Relaxed structures from a DFT study of Cr on Zn's site in ZnSe (F-43m)

They can include metastable forms and reference structures, such as a clean host or a free molecule. Learned potentials proposed many of the starting structures, and made any amorphous part.

A periodic cell (CrSe108Zn107, charge -1, net moment 5 μB), relaxed in HSE06:
216
Lattice="0 16.9995 0 -16.9995 0 0 0 0 16.9995" pbc="T T T"
Zn -11.349 0 0
Zn -5.651 0 0
Zn -14.167 2.832 0.028
Zn -8.5 2.83 0
Zn -11.325 5.675 0
Zn -5.676 5.676 0
Zn 0 5.65 0
Zn -14.169 8.5 0
Zn -8.5 8.5 0
Zn -2.83 8.5 0
Zn -11.324 11.324 0
Zn -5.675 11.325 0.001
Zn 0 11.349 -0.001
Zn -8.499 14.169 0
Zn -2.832 14.168 0.028
Se -9.919 1.416 1.416
Se -4.243 1.418 1.418
Se -1.418 4.243 1.418
Se -12.729 4.271 1.419
Se -7.084 4.251 1.418
Se -15.583 7.081 1.416
Se -9.911 7.089 1.42
Se -4.25 7.085 1.418
Se -12.749 9.915 1.418
Se -7.089 9.911 1.42
Se -1.416 9.919 1.416
Se -9.915 12.749 1.418
Se -4.27 12.73 1.419
Se -15.581 12.756 1.418
Se -12.756 15.581 1.418
Se -7.08 15.583 1.416
Se -15.531 1.467 1.469
Se -1.466 15.532 1.468
Zn -14.166 0.026 2.833
Zn -8.499 0 2.83
Zn -16.972 2.833 2.833
Zn -11.336 2.835 2.835
Zn -5.659 2.826 2.826
Zn -14.164 5.664 2.835
Zn -8.499 5.665 2.834
Zn -2.826 5.659 2.826
Zn -11.334 8.501 2.834
Zn -5.665 8.499 2.834
Zn 0 8.5 2.83
Zn -14.173 11.341 2.826
Zn -8.501 11.334 2.834
Zn -2.835 11.336 2.834
Zn -11.34 14.173 2.826
Zn -5.663 14.165 2.835
Zn -0.026 14.167 2.833
Zn -2.832 16.973 2.832
Se -1.418 1.418 4.243
Se -4.249 4.25 4.249
Se -12.75 12.75 4.249
Se -15.581 15.582 4.244
Se -12.729 1.42 4.271
Se -7.084 1.418 4.25
Se -15.58 4.271 4.271
Se -9.913 4.253 4.253
Se -12.747 7.086 4.253
Se -7.083 7.083 4.251
Se -1.418 7.085 4.25
Se -15.581 9.915 4.25
Se -9.916 9.917 4.252
Se -4.252 9.914 4.252
Se -7.086 12.747 4.252
Se -1.419 12.73 4.27
Se -9.915 15.581 4.25
Se -4.27 15.58 4.27
Zn -11.324 0 5.675
Zn -5.675 -0.001 5.675
Zn 0 0 5.65
Zn -14.164 2.835 5.664
Zn -8.499 2.834 5.665
Zn -2.826 2.826 5.659
Zn -11.333 5.667 5.667
Zn -5.664 5.664 5.664
Zn 0 5.675 5.675
Zn -14.165 8.501 5.665
Zn -8.5 8.499 5.666
Zn -2.834 8.499 5.665
Zn -11.336 11.336 5.664
Zn -5.667 11.333 5.667
Zn -0.001 11.325 5.674
Zn -14.173 14.173 5.659
Zn -8.501 14.165 5.665
Zn -2.835 14.165 5.664
Se -15.583 1.416 7.081
Se -9.911 1.42 7.089
Se -4.251 1.418 7.084
Se -12.747 4.253 7.086
Se -7.083 4.252 7.082
Se -1.418 4.251 7.084
Se -15.579 7.089 7.089
Se -9.915 7.084 7.084
Se -4.252 7.083 7.082
Se -12.748 9.917 7.083
Se -7.084 9.916 7.084
Se -1.42 9.911 7.088
Se -15.581 12.749 7.084
Se -9.916 12.748 7.083
Se -4.252 12.747 7.086
Se -12.749 15.581 7.084
Se -7.088 15.579 7.088
Se -1.416 15.584 7.08
Zn -14.169 0 8.5
Zn -8.5 -0.001 8.499
Zn -2.83 0 8.5
Zn -11.335 2.834 8.501
Zn -5.666 2.834 8.498
Zn 0 2.83 8.5
Zn -14.166 5.665 8.501
Zn -8.5 5.666 8.5
Zn -2.834 5.666 8.498
Zn -11.334 8.5 8.5
Zn -5.666 8.5 8.5
Zn 0 8.5 8.499
Zn -14.165 11.334 8.499
Zn -8.5 11.333 8.499
Zn -2.834 11.334 8.501
Zn -11.334 14.165 8.498
Zn -5.665 14.165 8.501
Zn 0 14.169 8.499
Se -12.749 1.418 9.916
Se -7.089 1.42 9.91
Se -1.416 1.416 9.919
Se -15.581 4.25 9.915
Se -9.917 4.252 9.917
Se -4.253 4.254 9.913
Se -12.748 7.083 9.917
Se -7.084 7.084 9.915
Se -1.42 7.089 9.91
Se -15.579 9.911 9.91
Se -9.915 9.916 9.915
Se -4.252 9.917 9.917
Se -12.747 12.747 9.913
Se -7.083 12.748 9.916
Se -1.418 12.749 9.915
Se -15.583 15.583 9.919
Se -9.911 15.579 9.91
Se -4.25 15.581 9.915
Zn -11.325 -0.001 11.325
Zn -5.676 0 11.324
Zn 0 0 11.349
Zn -14.174 2.825 11.341
Zn -8.502 2.834 11.335
Zn -2.836 2.836 11.335
Zn -11.336 5.664 11.336
Zn -5.667 5.667 11.333
Zn 0 5.676 11.324
Zn -14.166 8.498 11.335
Zn -8.5 8.5 11.333
Zn -2.834 8.501 11.334
Zn -11.333 11.333 11.333
Zn -5.664 11.336 11.336
Zn 0 11.324 11.324
Zn -14.164 14.164 11.336
Zn -8.499 14.165 11.334
Zn -2.826 14.174 11.341
Se -9.916 1.418 12.749
Se -4.272 1.42 12.728
Se -7.086 4.253 12.746
Se -1.42 4.272 12.728
Se -15.581 7.084 12.749
Se -9.917 7.083 12.748
Se -4.253 7.086 12.747
Se -12.747 9.914 12.746
Se -7.083 9.917 12.748
Se -1.418 9.915 12.749
Se -15.58 12.729 12.729
Se -9.913 12.747 12.747
Se -4.249 12.75 12.75
Se -12.729 15.58 12.729
Se -7.085 15.581 12.749
Se -15.582 1.417 12.757
Se -12.75 4.249 12.75
Se -1.418 15.582 12.756
Zn -8.5 0 14.169
Zn -2.834 0.028 14.165
Zn -11.341 2.826 14.174
Zn -5.665 2.835 14.164
Zn -0.028 2.834 14.165
Zn -14.174 5.658 14.174
Zn -8.501 5.665 14.165
Zn -2.836 5.664 14.164
Zn -11.335 8.499 14.165
Zn -5.665 8.501 14.166
Zn 0 8.499 14.169
Zn -14.164 11.335 14.165
Zn -8.498 11.334 14.165
Zn -2.826 11.341 14.174
Zn -16.972 14.166 14.166
Zn -11.336 14.164 14.165
Zn -5.659 14.174 14.173
Zn -14.167 16.971 14.167
Se -1.472 1.471 15.528
Se -15.531 15.53 15.532
Se -12.757 1.418 15.582
Se -7.081 1.416 15.583
Se -15.582 4.243 15.582
Se -9.915 4.251 15.581
Se -4.272 4.272 15.58
Se -12.749 7.085 15.581
Se -7.089 7.089 15.579
Se -1.416 7.081 15.583
Se -15.583 9.919 15.583
Se -9.91 9.911 15.579
Se -4.25 9.916 15.581
Se -12.728 12.728 15.58
Se -7.084 12.749 15.581
Se -1.418 12.757 15.581
Se -9.919 15.583 15.583
Se -4.243 15.582 15.581
Cr -0.002 0.003 16.995
Zn -2.834 2.834 16.973
Zn -14.166 14.166 16.973

A periodic cell (CrSe108Zn107, net moment 4 μB), relaxed in HSE06:
216
Lattice="0 16.9995 0 -16.9995 0 0 0 0 16.9995" pbc="T T T"
Zn -14.167 2.83 0.008
Zn -8.5 2.833 0.004
Zn -2.833 2.836 0.009
Zn -11.335 5.668 0.004
Zn -5.665 5.668 0.006
Zn -0.001 5.669 0.002
Zn -8.497 8.501 0.009
Zn -11.337 11.334 0
Zn -5.664 11.332 0.002
Zn -8.503 14.165 0.008
Zn -11.335 16.997 0.006
Zn -5.665 16.997 0.004
Zn 0.001 16.996 0
Se -15.584 1.411 1.421
Se -9.917 1.416 1.419
Se -4.248 1.414 1.42
Se -12.752 4.252 1.419
Se -7.083 4.25 1.419
Se -1.416 4.255 1.422
Se -15.585 7.093 1.411
Se -9.919 7.085 1.42
Se -4.246 7.087 1.418
Se -12.76 9.918 1.41
Se -7.079 9.917 1.422
Se -1.413 9.921 1.408
Se -15.587 12.745 1.408
Se -9.922 12.749 1.421
Se -4.24 12.748 1.41
Se -12.754 15.579 1.417
Se -7.081 15.581 1.419
Se -1.415 15.573 1.41
Zn -8.5 -0.001 2.833
Zn -11.335 2.833 2.833
Zn -5.665 2.833 2.833
Zn 0 2.833 2.833
Zn -14.17 5.674 2.828
Zn -8.5 5.668 2.833
Zn -2.83 5.674 2.839
Zn -11.341 8.503 2.828
Zn -5.659 8.503 2.839
Zn 0 8.507 2.833
Zn -14.173 11.333 2.833
Zn -8.5 11.333 2.833
Zn -2.826 11.333 2.833
Zn -11.341 14.163 2.838
Zn -5.659 14.163 2.828
Zn 0 14.159 2.833
Zn -14.17 16.991 2.838
Zn -2.83 16.992 2.828
Se -12.752 1.414 4.246
Se -7.083 1.416 4.247
Se -1.416 1.412 4.245
Se -15.584 4.255 4.245
Se -9.917 4.25 4.247
Se -4.248 4.252 4.247
Se -12.754 7.087 4.248
Se -7.081 7.085 4.247
Se -9.921 9.917 4.245
Se -7.078 12.749 4.245
Se -9.919 15.581 4.246
Se -4.246 15.579 4.248
Se -1.415 7.094 4.256
Se -15.587 9.921 4.258
Se -4.239 9.918 4.256
Se -12.76 12.748 4.256
Se -1.412 12.746 4.258
Se -15.585 15.573 4.256
Zn -14.167 2.836 5.658
Zn -8.5 2.833 5.662
Zn -2.832 2.831 5.658
Zn -11.335 5.668 5.661
Zn -5.665 5.669 5.663
Zn 0.001 5.67 5.666
Zn -14.168 8.502 5.67
Zn -8.502 8.501 5.658
Zn -2.822 8.511 5.686
Zn -11.335 11.332 5.665
Zn -5.663 11.334 5.666
Zn 0 11.333 5.686
Zn -14.177 14.156 5.685
Zn -8.497 14.166 5.658
Zn -2.832 14.165 5.67
Zn -11.335 16.998 5.662
Zn -5.665 16.998 5.661
Zn -0.001 16.997 5.665
Se -15.584 1.421 7.074
Se -9.917 1.416 7.076
Se -4.251 1.418 7.075
Se -12.749 4.249 7.075
Se -1.416 4.246 7.075
Se -7.082 4.251 7.077
Se -15.582 7.082 7.087
Se -9.915 7.083 7.075
Se -4.249 7.084 7.082
Se -12.747 9.915 7.085
Se -7.087 9.917 7.075
Se -1.409 9.924 7.119
Se -15.589 12.743 7.118
Se -9.912 12.749 7.074
Se -4.251 12.751 7.087
Se -12.75 15.583 7.082
Se -7.085 15.584 7.075
Se -1.418 15.586 7.085
Zn -14.164 0.011 8.49
Zn -8.499 0.001 8.492
Zn -2.836 0.006 8.497
Zn -11.332 2.834 8.492
Zn -5.667 2.833 8.492
Zn 0 2.833 8.496
Zn -14.164 5.66 8.497
Zn -8.501 5.666 8.492
Zn -2.835 5.657 8.491
Zn -16.985 8.493 8.526
Zn -11.327 8.497 8.497
Zn -5.676 8.498 8.491
Zn -14.157 11.32 8.523
Zn -8.5 11.333 8.496
Zn -2.84 11.347 8.526
Zn -11.322 14.169 8.49
Zn -5.673 14.169 8.497
Zn -0.014 14.175 8.523
Se -12.746 1.422 9.912
Se -7.09 1.424 9.909
Se -1.419 1.421 9.914
Se -15.581 4.246 9.914
Se -9.909 4.243 9.909
Se -4.253 4.246 9.912
Se -12.718 7.051 9.909
Se -7.087 7.08 9.912
Se -1.422 7.066 9.913
Se -9.912 9.915 9.914
Se -4.267 9.912 9.913
Se -12.731 12.755 9.912
Se -7.087 12.752 9.914
Se -15.578 15.602 9.912
Se -9.912 15.587 9.912
Se -4.282 15.615 9.909
Se -15.512 9.85 9.95
Se -1.483 12.821 9.95
Zn -11.314 0.019 11.326
Zn -5.686 0.019 11.34
Zn 0 0.009 11.333
Zn -14.163 2.833 11.333
Zn -8.5 2.833 11.333
Zn -2.837 2.833 11.333
Zn -11.314 5.647 11.34
Zn -5.686 5.647 11.327
Zn 0 5.658 11.333
Zn -2.893 8.44 11.312
Zn -8.5 8.496 11.333
Zn -11.324 11.333 11.333
Zn -5.676 11.333 11.333
Cr 0 11.333 11.331
Zn -14.106 14.226 11.307
Zn -8.5 14.17 11.333
Zn -14.106 8.439 11.357
Zn -2.894 14.226 11.357
Se -1.486 9.847 12.72
Se -15.516 12.816 12.71
Se -15.581 1.421 12.752
Se -9.909 1.424 12.756
Se -4.254 1.421 12.754
Se -12.746 4.245 12.754
Se -7.091 4.242 12.756
Se -1.419 4.246 12.752
Se -15.578 7.065 12.754
Se -9.912 7.08 12.754
Se -4.282 7.051 12.757
Se -12.732 9.911 12.753
Se -7.087 9.915 12.752
Se -9.912 12.751 12.752
Se -4.268 12.755 12.754
Se -12.718 15.614 12.756
Se -7.088 15.587 12.754
Se -1.422 15.601 12.753
Zn -0.015 8.49 14.143
Zn -14.161 11.345 14.14
Zn -2.842 11.318 14.143
Zn -16.987 14.172 14.14
Zn -14.164 0.006 14.169
Zn -8.501 0.001 14.174
Zn -2.836 0.01 14.176
Zn -11.332 2.832 14.174
Zn -5.668 2.834 14.174
Zn 0 2.833 14.17
Zn -14.164 5.656 14.176
Zn -8.499 5.665 14.174
Zn -2.836 5.66 14.17
Zn -11.323 8.497 14.176
Zn -5.673 8.497 14.17
Zn -8.5 11.333 14.17
Zn -11.327 14.168 14.169
Zn -5.677 14.168 14.176
Se -15.59 9.923 15.547
Se -1.41 12.742 15.547
Se -12.749 1.418 15.59
Se -7.083 1.416 15.589
Se -1.416 1.421 15.591
Se -15.584 4.246 15.591
Se -4.251 4.248 15.591
Se -9.917 4.25 15.589
Se -12.75 7.084 15.584
Se -7.085 7.082 15.591
Se -1.418 7.08 15.581
Se -9.912 9.917 15.591
Se -4.253 9.915 15.581
Se -7.087 12.749 15.591
Se -12.749 12.75 15.578
Se -15.582 15.583 15.578
Se -9.915 15.583 15.59
Se -4.249 15.583 15.584
Zn -14.177 8.511 16.981
Zn -2.832 8.501 16.996
Zn 0 11.333 16.98
Zn -14.168 14.164 16.995
Zn -2.822 14.155 16.981

A periodic cell (CrSe108Zn107, charge +1, net moment 3 μB), relaxed in HSE06:
216
Lattice="0 16.9995 0 -16.9995 0 0 0 0 16.9995" pbc="T T T"
Zn -11.331 0.002 0.004
Zn 0.001 -0.002 -0.001
Zn -14.166 2.836 0.006
Zn -8.5 2.833 0.003
Zn -2.833 2.829 0.007
Zn -11.336 5.668 0.004
Zn -5.67 5.663 0.005
Zn -0.001 5.664 0.003
Zn -8.504 8.499 0.007
Zn -2.837 8.496 0.008
Zn -11.334 11.334 -0.001
Zn -5.669 11.332 0.003
Zn -0.001 11.332 0.002
Zn -14.165 14.168 0.006
Zn -8.497 14.166 0.006
Zn -5.665 16.997 0.004
Se -15.584 1.415 1.417
Se -9.916 1.417 1.419
Se -4.247 1.41 1.421
Se -7.085 4.248 1.42
Se -1.416 4.249 1.419
Se -12.753 4.255 1.42
Se -15.586 7.091 1.408
Se -9.923 7.086 1.421
Se -4.251 7.082 1.42
Se -12.758 9.919 1.408
Se -7.084 9.917 1.419
Se -1.415 9.917 1.411
Se -15.584 12.748 1.411
Se -9.918 12.748 1.417
Se -4.242 12.746 1.408
Se -12.75 15.583 1.417
Se -7.077 15.579 1.42
Se -1.413 15.575 1.408
Zn -14.166 0.002 2.834
Zn -8.496 0 2.832
Zn -11.333 2.836 2.832
Zn -5.667 2.83 2.833
Zn 0 2.832 2.839
Zn -14.17 5.675 2.832
Zn -8.503 5.666 2.833
Zn -2.834 5.663 2.836
Zn -11.341 8.503 2.832
Zn -5.669 8.499 2.836
Zn -0.001 8.5 2.831
Zn -14.167 11.334 2.831
Zn -8.501 11.333 2.839
Zn -2.833 11.332 2.831
Zn -11.331 14.167 2.834
Zn -5.658 14.162 2.832
Zn 0.001 14.165 2.831
Zn -2.829 16.991 2.832
Se -12.75 1.42 4.248
Se -4.249 4.246 4.25
Se -7.087 7.084 4.25
Se -1.415 7.086 4.25
Se -15.584 9.918 4.248
Se -4.246 9.918 4.25
Se -12.752 12.748 4.248
Se -1.415 12.748 4.248
Se -15.584 15.58 4.248
Se -9.912 15.582 4.248
Se -7.08 1.413 4.251
Se -1.413 1.405 4.252
Se -15.587 4.262 4.252
Se -9.919 4.253 4.251
Se -12.759 7.092 4.255
Se -9.928 9.92 4.252
Se -7.07 12.746 4.252
Se -4.24 15.573 4.255
Zn -11.327 0.006 5.659
Zn -14.166 2.842 5.659
Zn -8.499 2.833 5.662
Zn -2.833 2.825 5.66
Zn -11.337 5.671 5.663
Zn -5.672 5.661 5.661
Zn -0.001 5.677 5.674
Zn -14.173 8.507 5.67
Zn -8.508 8.5 5.66
Zn -2.84 8.493 5.66
Zn -11.342 11.335 5.672
Zn -5.656 11.331 5.674
Zn 0.001 11.334 5.656
Zn -14.158 14.174 5.658
Zn -8.491 14.166 5.659
Zn -2.826 14.159 5.67
Zn -16.997 16.99 5.672
Zn -5.662 16.995 5.663
Se -15.584 1.422 7.074
Se -9.914 1.419 7.081
Se -4.244 1.408 7.083
Se -7.085 4.248 7.082
Se -1.415 4.246 7.075
Se -12.755 4.259 7.083
Se -15.591 7.106 7.108
Se -9.924 7.088 7.083
Se -4.253 7.08 7.078
Se -12.769 9.924 7.105
Se -7.087 9.918 7.075
Se -1.415 9.918 7.082
Se -9.91 12.748 7.074
Se -4.227 12.742 7.108
Se -15.582 12.75 7.08
Se -12.745 15.587 7.077
Se -7.074 15.578 7.083
Se -1.409 15.563 7.105
Zn -14.151 0.023 8.479
Zn -8.492 0.002 8.492
Zn -2.828 0 8.501
Zn -11.33 2.84 8.492
Zn -5.668 2.826 8.493
Zn 0 2.833 8.493
Zn -2.846 5.645 8.481
Zn -14.171 5.666 8.502
Zn -8.506 5.664 8.493
Zn -11.332 8.505 8.501
Zn -5.687 8.486 8.481
Zn -0.041 8.493 8.509
Zn -8.499 11.333 8.493
Zn -2.84 11.291 8.509
Zn -14.154 11.376 8.503
Zn -16.956 14.177 8.504
Zn -11.309 14.181 8.478
Zn -5.667 14.161 8.502
Se -12.744 1.424 9.912
Se -7.076 1.411 9.916
Se -1.416 1.421 9.914
Se -15.583 4.246 9.914
Se -4.255 4.243 9.913
Se -9.922 4.256 9.916
Se -12.769 7.102 9.919
Se -7.089 7.078 9.912
Se -1.428 7.059 9.914
Se -9.912 9.916 9.914
Se -4.274 9.905 9.914
Se -7.087 12.749 9.914
Se -12.72 12.762 9.91
Se -15.57 15.611 9.91
Se -9.909 15.589 9.912
Se -4.23 15.563 9.919
Se -15.631 9.976 9.972
Se -1.357 12.701 9.972
Zn -16.994 0.023 11.33
Zn -11.31 0.022 11.323
Zn -14.161 2.835 11.331
Zn -8.5 2.832 11.326
Zn -2.839 2.832 11.331
Zn -5.691 5.642 11.324
Zn -0.006 5.643 11.332
Zn -11.339 5.672 11.333
Zn -2.926 8.407 11.284
Zn -8.501 8.494 11.331
Zn -11.309 11.339 11.33
Zn -5.689 11.327 11.332
Zn -8.498 14.172 11.331
Zn -14.075 14.257 11.276
Zn -5.66 16.993 11.333
Zn -14.157 8.49 11.373
Zn -2.842 14.175 11.374
Cr -0.006 11.327 11.461
Se -4.25 1.414 12.748
Se -12.75 4.252 12.748
Se -15.59 7.072 12.746
Se -9.918 7.083 12.748
Se -1.49 9.843 12.704
Se -12.737 9.924 12.745
Se -4.261 12.742 12.747
Se -15.518 12.814 12.682
Se -7.081 15.583 12.748
Se -1.409 15.595 12.745
Se -15.579 1.424 12.751
Se -9.908 1.424 12.754
Se -7.093 4.24 12.754
Se -1.421 4.243 12.752
Se -4.286 7.047 12.763
Se -7.09 9.912 12.752
Se -9.909 12.753 12.751
Se -12.717 15.615 12.759
Zn -14.161 0.015 14.168
Zn -8.496 0.002 14.169
Zn -2.839 0.009 14.174
Zn -11.331 2.836 14.169
Zn -5.67 2.828 14.169
Zn 0 2.833 14.171
Zn -2.84 5.649 14.17
Zn -14.161 5.657 14.173
Zn -8.505 5.663 14.169
Zn -16.993 8.467 14.176
Zn -11.324 8.494 14.174
Zn -5.684 8.492 14.17
Zn -14.142 11.322 14.168
Zn -8.5 11.333 14.171
Zn -2.866 11.339 14.176
Zn -11.318 14.172 14.168
Zn -5.676 14.171 14.173
Zn -0.011 14.19 14.168
Se -12.748 1.422 15.588
Se -7.081 1.413 15.588
Se -1.414 1.415 15.585
Se -4.253 4.242 15.59
Se -15.585 4.251 15.585
Se -9.919 4.251 15.588
Se -12.753 7.086 15.579
Se -7.091 7.08 15.59
Se -1.427 7.08 15.58
Se -15.594 9.925 15.557
Se -9.917 9.918 15.585
Se -4.253 9.906 15.58
Se -7.082 12.747 15.585
Se -1.408 12.739 15.557
Se -12.754 12.757 15.573
Se -15.575 15.579 15.573
Se -9.911 15.584 15.588
Se -4.247 15.58 15.579
Zn -14.17 8.503 16.99
Zn -2.83 14.162 16.99

A periodic cell (CrSe108Zn107, charge +1, net moment 3 μB), relaxed in HSE06:
216
Lattice="0 16.9995 0 -16.9995 0 0 0 0 16.9995" pbc="T T T"
Zn -11.331 0.003 0.003
Zn 0.001 -0.001 -0.001
Zn -14.166 2.837 0.006
Zn -8.5 2.833 0.002
Zn -2.833 2.829 0.007
Zn -11.336 5.669 0.003
Zn -5.67 5.663 0.005
Zn -0.001 5.665 0.003
Zn -8.504 8.5 0.007
Zn -2.837 8.496 0.008
Zn -11.334 11.334 0
Zn -5.669 11.332 0.003
Zn -0.001 11.333 0.001
Zn -14.165 14.168 0.006
Zn -8.496 14.167 0.006
Zn -5.664 16.997 0.003
Se -15.584 1.416 1.416
Se -9.916 1.418 1.419
Se -4.247 1.41 1.42
Se -7.085 4.249 1.42
Se -1.416 4.249 1.419
Se -12.753 4.256 1.42
Se -15.586 7.092 1.408
Se -9.923 7.087 1.42
Se -4.251 7.082 1.42
Se -12.758 9.92 1.408
Se -7.084 9.917 1.419
Se -1.415 9.918 1.411
Se -15.585 12.748 1.41
Se -9.917 12.749 1.416
Se -4.242 12.747 1.408
Se -12.749 15.583 1.417
Se -7.077 15.58 1.42
Se -1.413 15.575 1.407
Zn -14.166 0.003 2.834
Zn -8.496 0 2.832
Zn -11.333 2.837 2.832
Zn -5.666 2.83 2.833
Zn 0 2.833 2.839
Zn -14.17 5.675 2.831
Zn -8.503 5.667 2.833
Zn -2.834 5.664 2.836
Zn -11.342 8.504 2.832
Zn -5.669 8.5 2.836
Zn -0.001 8.501 2.83
Zn -14.167 11.334 2.83
Zn -8.501 11.334 2.839
Zn -2.833 11.332 2.83
Zn -11.331 14.167 2.834
Zn -5.658 14.163 2.831
Zn 0.001 14.166 2.83
Zn -2.829 16.991 2.832
Se -12.75 1.421 4.248
Se -4.249 4.246 4.25
Se -7.087 7.084 4.25
Se -1.415 7.087 4.249
Se -15.584 9.919 4.248
Se -4.246 9.918 4.249
Se -12.752 12.749 4.248
Se -1.415 12.748 4.248
Se -15.584 15.581 4.248
Se -9.912 15.582 4.248
Se -7.08 1.414 4.251
Se -1.413 1.405 4.252
Se -15.587 4.263 4.252
Se -9.92 4.253 4.251
Se -12.759 7.093 4.255
Se -9.928 9.92 4.252
Se -7.07 12.746 4.252
Se -4.24 15.573 4.255
Zn -11.327 0.006 5.659
Zn -14.166 2.842 5.659
Zn -8.499 2.834 5.661
Zn -2.833 2.825 5.66
Zn -11.337 5.671 5.662
Zn -5.672 5.662 5.66
Zn -0.001 5.678 5.673
Zn -14.173 8.508 5.67
Zn -8.508 8.501 5.66
Zn -2.84 8.494 5.66
Zn -11.343 11.335 5.672
Zn -5.656 11.332 5.673
Zn 0.001 11.334 5.655
Zn -14.158 14.174 5.658
Zn -8.491 14.167 5.659
Zn -2.826 14.159 5.67
Zn -16.998 16.99 5.672
Zn -5.662 16.996 5.662
Se -15.584 1.423 7.074
Se -9.914 1.419 7.081
Se -4.244 1.408 7.083
Se -7.085 4.249 7.082
Se -1.415 4.246 7.075
Se -12.755 4.259 7.083
Se -15.591 7.107 7.108
Se -9.925 7.089 7.083
Se -4.253 7.08 7.078
Se -12.77 9.925 7.105
Se -7.087 9.918 7.075
Se -1.415 9.918 7.082
Se -9.91 12.749 7.074
Se -4.227 12.742 7.108
Se -15.582 12.751 7.08
Se -12.745 15.588 7.076
Se -7.074 15.578 7.083
Se -1.408 15.563 7.105
Zn -14.151 0.024 8.478
Zn -8.492 0.003 8.492
Zn -2.828 0 8.501
Zn -11.33 2.841 8.492
Zn -5.668 2.827 8.492
Zn 0 2.834 8.493
Zn -2.847 5.645 8.48
Zn -14.172 5.667 8.502
Zn -8.507 5.665 8.492
Zn -11.333 8.505 8.501
Zn -5.688 8.487 8.48
Zn -0.042 8.494 8.509
Zn -8.499 11.333 8.493
Zn -2.84 11.291 8.509
Zn -14.155 11.377 8.505
Zn -16.956 14.177 8.505
Zn -11.309 14.182 8.478
Zn -5.667 14.161 8.502
Se -12.743 1.425 9.912
Se -7.076 1.411 9.915
Se -1.416 1.421 9.913
Se -15.583 4.246 9.914
Se -4.255 4.244 9.912
Se -9.922 4.257 9.915
Se -12.769 7.103 9.919
Se -7.09 7.078 9.912
Se -1.428 7.058 9.913
Se -9.912 9.917 9.913
Se -4.275 9.905 9.913
Se -7.087 12.75 9.914
Se -12.72 12.763 9.909
Se -15.57 15.612 9.909
Se -9.908 15.589 9.912
Se -4.23 15.564 9.919
Se -15.633 9.977 9.973
Se -1.357 12.699 9.973
Zn -16.994 0.024 11.33
Zn -11.31 0.024 11.323
Zn -14.16 2.835 11.33
Zn -8.5 2.833 11.326
Zn -2.839 2.832 11.331
Zn -5.691 5.642 11.324
Zn -0.006 5.644 11.331
Zn -11.339 5.673 11.333
Zn -2.928 8.406 11.283
Zn -8.501 8.494 11.331
Zn -11.309 11.339 11.33
Zn -5.69 11.327 11.331
Zn -8.498 14.172 11.33
Zn -14.073 14.259 11.275
Zn -5.66 16.993 11.333
Zn -14.158 8.491 11.373
Zn -2.842 14.175 11.373
Cr -0.005 11.328 11.464
Se -4.25 1.415 12.748
Se -12.75 4.253 12.748
Se -15.591 7.072 12.746
Se -9.918 7.083 12.748
Se -1.491 9.842 12.701
Se -12.737 9.924 12.745
Se -4.261 12.742 12.746
Se -15.516 12.816 12.681
Se -7.081 15.583 12.748
Se -1.409 15.595 12.745
Se -15.579 1.424 12.751
Se -9.908 1.425 12.754
Se -7.093 4.24 12.754
Se -1.421 4.243 12.752
Se -4.286 7.047 12.762
Se -7.09 9.912 12.752
Se -9.909 12.754 12.751
Se -12.717 15.616 12.759
Zn -14.16 0.016 14.168
Zn -8.496 0.002 14.169
Zn -2.838 0.009 14.173
Zn -11.331 2.837 14.169
Zn -5.67 2.829 14.169
Zn 0 2.833 14.171
Zn -2.841 5.649 14.17
Zn -14.161 5.658 14.173
Zn -8.505 5.663 14.169
Zn -16.994 8.468 14.175
Zn -11.324 8.495 14.173
Zn -5.684 8.493 14.17
Zn -14.141 11.324 14.168
Zn -8.5 11.333 14.171
Zn -2.866 11.339 14.175
Zn -11.317 14.172 14.168
Zn -5.676 14.171 14.173
Zn -0.009 14.191 14.168
Se -12.748 1.423 15.588
Se -7.081 1.414 15.588
Se -1.414 1.416 15.584
Se -4.253 4.242 15.59
Se -15.585 4.251 15.584
Se -9.919 4.252 15.588
Se -12.753 7.087 15.579
Se -7.091 7.08 15.59
Se -1.427 7.081 15.579
Se -15.594 9.926 15.556
Se -9.917 9.919 15.584
Se -4.252 9.906 15.58
Se -7.082 12.748 15.585
Se -1.407 12.739 15.555
Se -12.753 12.758 15.573
Se -15.574 15.58 15.573
Se -9.911 15.585 15.588
Se -4.246 15.58 15.579
Zn -14.17 8.504 16.99
Zn -2.829 14.163 16.989
